Calculated properties

According to PET-MAD-S 1.6 (machine-learned potential), Ir3Pd5 in P4/mmm has a ΔE_f of 0.16 eV atom⁻¹.